{"formula": "CaH2O2", "case": "2D form, +1.5% biaxial strain in its plane", "xc": "DFT-PBE", "energy relative to the unstrained cell [meV/atom]": 1.528, "mean in-plane stress, positive in tension [N/m]": 0.893}